O4 Si1 Ti1 (No. 65), Vac_Ti⁰ center, 24-atom cell | mBJ | computed largest Eg near the Fermi energy: 1.194 eV | computed electronic gap between occupied and empty levels: 0.131 eV
Cd1 In2 O6 Sn1 (No. 164) | HSEsol | computed largest Eg near the Fermi energy: 0.649 eV | computed electronic gap between occupied and empty levels: 0.649 eV